Crystal; Symmetry; System; measured; Functional; Calculated E_g^dir [eV]
Rb2PtS2 (rubidium platinum sulfide); #71; uniaxial [100] strain of -2.4%; -; DFT-PBE; 1.833
ordered CdS0.5Te0.5; #156; -; -; SCAN; 0.365
Cs2BaPbCl6; P4/mmm; -; -; PBE+D3; 2.787
MgZnSSe; P3m1; +1.6% uniaxial strain along [0001]; -; GW (G₀W₀@PBE); 3.050
TiSi5C6; #156; -; -; GFN1-xTB (tight binding); 0.858
wurtzite SnC; -; -; -; HSE06@PBE; 1.502
Zn2SSe; Cm; -; -; r2SCAN+D4; 2.172
Be2ZnF6 (beryllium zinc fluoride); #21; -; -; HSE06@PBE; 8.437
2H-WSe2; -; -; smallest direct gap = 1.78 eV (2H, single crystal, 117 K, A exciton series limit, n = 2 to 5, thickness above 200 nm, exciton absorption series); GFN1-xTB (tight binding); 1.970
Sr2H2ClBr; #99; 8 GPa; -; GLLB-SC; 5.949
SrZnPF; #129; -; -; PBE+D4; 0.883
CdZn7O8; Amm2; -; -; DFT-r2SCAN; 0.888
Li2NbBiO6 (lithium niobium bismuth oxide); #146; -; -; DFT-PBE; 1.690
rock-salt PbSe; Fm-3m; -; smallest direct gap = 0.29 eV (rocksalt, 300 K, direct); GW (G₀W₀@PBE); 0.666
ordered In0.5Al0.5P0.5As0.5; #25; +2.4% biaxial strain parallel to (001), zero out-of-plane strain; -; PBE0; 1.969
ordered InP0.5As0.5; #115; -; -; DFT-HSE06; 0.468